bare TiN(100), Co atom (in C11H10Co2O5; bonded to 5 C and Co) of the adsorbed product of the step CCTBA → CO* + C11H10Co2O5* (CCTBA dissociates at its Co-C bond), coverage 0.86 per nm² | r2SCAN ΔSCF on r2SCAN+rVV10 geometries (remark: not checked against measurements; the product may have lower forms; a charge-transfer final state, so the main line may lie higher; less sure for a transition metal in a compound) | core-level Co 2p3/2 binding-energy shift (relative to Co bonded to 5 C and Co in gaseous CCTBA, after adding the adsorbate-free surface's work function) -3.95 eV | final-state (screening) part of the Co 2p3/2 shift (relative to Co bonded to 5 C and Co in gaseous CCTBA, after adding the adsorbate-free surface's work function) -1.67 eV
As vacancy near the HfO2/Ga-terminated GaAs(001) interface, site 7.6 Å inside GaAs from interface 1, where the upper (001) face of GaAs, terminated by cations, meets HfO2, with 4 Ga nearest neighbours | HSE06 hybrid DFT (remark: one site in one model; one charge is only metastable; this method missed its lab check) | (+3/+1) charge transition level above the VBM of amorphous HfO2 1.92 eV | energy from the +3/+1 transition level up to the amorphous HfO2 CBM 3.64 eV | E_t − E_v (+2/+1), GaAs -0.45 eV | E_C − E_t (+2/+1, GaAs) 1.70 eV | (+2/+1) charge transition level above the VBM of amorphous HfO2 1.70 eV | energy from the +2/+1 transition level up to the amorphous HfO2 CBM 3.86 eV
amorphous Ga-Zn oxide (Ga:Zn = 5:1), O atom (bonded to 2 Ga and 2 Zn; 3.89 Å from the defect) at an O vacancy holding one H (charge +1; as H on metal; the missing O was bonded to 3 Ga; nearest metals Ga at 1.9 Å, Ga at 2.0 Å, Ga at 2.3 Å, Ga at 3.4 Å and Ga at 3.4 Å) | LAK on r2SCAN geometries (remark: such values missed their lab check; a learned potential made the glass) | ¹⁷O NMR quadrupolar coupling parameter C_Q 2.45 MHz
quartz (SiO2) (space group P3221, trigonal), Hf–F defect pair (Hf_Si–F_O), charge 0, spin 1/2, about C1 symmetry, nucleus: O with 2 Si at 1.62 Å, 1.62 Å from the atom with the most spin, the lower in isotropic coupling's size of 2 such | PBEsol on HSE06 geometries (remark: this charge is never the stable one) | Fermi contact hyperfine coupling a_iso of ¹⁷O -45.7 MHz | ¹⁷O anisotropic hfi parameter (A∥ − a)/2 -4.05 MHz | ¹⁷O quadrupolar coupling constant C_Q -5.26 MHz | net spin within the atom's Voronoi cell 0.030 electrons
cleavage of the Si–H bond in Si(SiH3)3-H (Si cluster model) by aqueous HF2⁻, 6 additional explicit H₂O, etchant at 1 mol L⁻¹, associative reaction path | LC-ωPBE-D3(BJ)/SMD//B3LYP-D4 (remark: this method missed its lab check; the change with temperature is unreliable) | per-bond log10 TST rate (rate in s⁻¹) for 1 M etchant at T = 80 °C -3.3
baddeleyite-type HfO2, Ti–F defect pair (Ti_Hf–F_O), O site with Hf coordination number 3 and average bond distance 2.08 Å, supercell moment 0 μB for charge +1, 1 μB for charge 0, metastable atomic arrangement for charge 0 | HSE06 hybrid DFT (remark: such values missed their lab check) | luminescence band width at 0 K for capture of an electron by the defect with charge +1 0.59 eV
the reaction NH3* → NH2* + H* on Ir(211) precovered with 1.6 (Cp) per nm², 1.82 nm² cell | r2SCAN+rVV10//rev-vdW-DF2 (remark: the same calculation in rev-vdW-DF2 missed its lab check on clean surfaces' barriers; any barrier to entering the layer is left out) | apparent activation barrier, referenced to the gas-phase reactant -0.29 eV
clean Pd(111), ordered monolayer of the thiol C12H26S (R-SH → RS* + ½ H2, R = dodecyl), molecular coverage 3.81 nm⁻², 1 per periodic cell | optB88-vdW on rev-vdW-DF2 geometries (remark: this kind of calculation missed its lab check; r2SCAN+rVV10's magnetism here may be an artefact; such changes were mostly too negative; noisy by about 0.05 eV) | Φ_coated − Φ_uncoated -1.57 eV
Ni(tmeda)Cl2/Si3H8 thermal ALD of NiSi on Ni/Si-terminated NiSi(010) (b < a < c setting), doses: 10 Pa for 2 s then 100 Pa for 10 s, with 5 s purges, tmeda: tetramethylethylenediamine | a mean-field microkinetic model on optB88-vdW//rev-vdW-DF2 (worse than guessing on published processes) (remark: this model missed its lab check; growth from the precursor alone may be false; the model has no sink for the precursor's carbon, so any that stays limits growth; no sign that the precursor is stable; some by-products' volatility is assumed; saturation is unsure, as dense layers rebuild the surface; a dose's limit may be the assumed depth at some temperatures; near this end, the deposit may be partly another silicide or the metal) | top of the ALD temperature window over a 50 to 400 °C sweep 75 °C
hafnon (HfSiO4), La–Al defect pair (La_Hf–Al_Si), charge -1, spin 1/2, about C1 symmetry, nucleus: Hf with 8 O at 2.05 to 2.30 Å, 2.05 Å from the atom with the most spin | PBEsol on HSE06 geometries | net spin within the atom's Voronoi cell -0.009 electrons
MoF5 + CH3CH(CH3)OH → Mo(CH3CH(CH3)O)F4 + HF (protonolysis, gas phase) | transition-state theory with Eckart tunneling on PBE0-D3(BJ)//ωB97X-D3(BJ) (remark: the same calculation in ωB97M-V missed its lab check on rates; overstated, as the saddle lies below the reactants) | log10 of the high-pressure-limit rate constant (cm³ molecule⁻¹ s⁻¹) at 100 °C -11.9 | log10 of the high-pressure-limit rate constant (cm³ molecule⁻¹ s⁻¹) at 200 °C -12.7 | log10 of the high-pressure-limit rate constant (cm³ molecule⁻¹ s⁻¹) at 300 °C -13.2 | log10 of the high-pressure-limit rate constant (cm³ molecule⁻¹ s⁻¹) at 400 °C -13.5
zinc-blende InP (space group F-43m), Mg on In's site next to P on In's site, charge 0, C1 symmetry, local vibrational mode: the 6th highest of 12 found about its light atoms, mostly of atoms other than the defect's P and Mg, in a phonon gap | r2SCAN meta-GGA (remark: further local modes may be missing) | E_kin(atom)/E_kin(mode) for one P at 2.30 Å from the defect P 0.41 | E_kin(atom)/E_kin(mode) for one P at 2.31 Å from the defect P 0.26 | E_kin(atom)/E_kin(mode) for one P at 2.25 Å from the defect P 0.10 | fraction of the mode's kinetic energy localized on the defect's Mg atom 0.03 | fractional contribution to the mode kinetic energy from a P neighbour 2.55 Å away from the Mg of the defect 0.03 | fractional contribution to the mode kinetic energy from an In atom in the neighbourhood of the defect 0.03
TiRu (space group Pm-3m, cubic), Li on the Ti site (Li_Ti) | PBEsol on r2SCAN geometries (remark: not checked against measurements; may not be converged with the cell's size) | defect formation energy of dissolved Li, chemical potentials fixed by bulk Li and bulk Ti 1.52 eV
slab model of the monoclinic ZrO2 (001) surface (P21/c, free-standing, 6 cation layers), 2×1 cell, bare, doped with 1 N for O and 1 F for O per 54 Å² cell, dopants in the second cation layer | r2SCAN+rVV10 (remark: not checked against measurements) | N solution energy with HF and NH3 as sources and H2O as sink 1.777 eV per N | change in the vacuum level difference across the slab relative to the undoped slab (surface closer to the dopants minus surface farther away) -0.01 eV
reactant complex of the gas-phase abstraction Ni(Me-amd)2 + OH → Ni(CH3NC(CH3)NCH2)(Me-amd) + H2O, doublet; Me-amd: N,N'-dimethylacetamidinate | PW6B95-D3(BJ)//ωB97X-D3(BJ) (remark: not checked against measurements) | relative enthalpy ΔH at 298 K (isolated reactants taken as zero) -150.8 kJ mol⁻¹
sinoite (Si2N2O), Cu diffusing interstitially, path: the lowest for long-range travel along one line, charge 0 | r2SCAN meta-GGA (remark: not checked against measurements) | barrier height for migration 0.28 eV | ΔV_m (> 0 if the migration barrier rises under compression) 1.1 Å3